First-principles data

Cl-passivated Ge(001)-(2×1), reaction AsH3(g) + Cl* → AsH2* + HCl(g) (exchange with a surface group; the two bonds swap partners) at a surface Ge atom, 2.56 nm² cell
functional: HSE06-D3(BJ)//r2SCAN+rVV10
remark: not checked against measurements; a higher saddle may lie on the way; the saddle covers only a later part of the step; the saddle covers only part of the step
Ea,rev (from adsorbed products): 0.63 eV

H-precovered GaN(0001), reaction site excepted, reaction Zn(C2H5)2(g) + NH2* → NH(ZnC2H5)* + C2H6(g) (exchange with a surface group; the two bonds swap partners) at a surface Ga atom, H on three top atoms in four, a neighbouring Ga bears H, 1.05 nm² cell
functional: r2SCAN+rVV10
remark: not checked against measurements; a barrierless path may exist; a higher saddle may lie on the way; the saddle covers only a later part of the step; the saddle covers only part of the step; the surface rearranged as it relaxed
Ea,rev (from adsorbed products): 0.38 eV

(101)-oriented α-cristobalite SiO2 with 4.9 single surface silanol groups per square nanometer, etch step (*CH2)(*O)2SiF + HF(g) + NH3(g) → (*CH2)(*O)SiF2 + *OH + NH3(g) (HF breaking the Si-O back bond, with NH3 as the proton's relay; CH2 in place of one of the site's O neighbours), 1.63 nm² cell
functional: RPBE//r2SCAN+rVV10
remark: r2SCAN+rVV10 missed its lab check on barriers; a higher saddle may lie on the way
Ea,rev (from adsorbed products): 0.04 eV